Simulation summary

DFT (r2SCAN) predicts that an O_Sb center in GaSb (gallium antimonide) (charge state -1, O relaxed off-center) has an on-site force constant of O (softest direction) of 2.5 eV/Å², an on-site force constant of O (intermediate direction) of 10.1 eV/Å² and an on-site force constant of O (stiffest direction) of 12.1 eV/Å².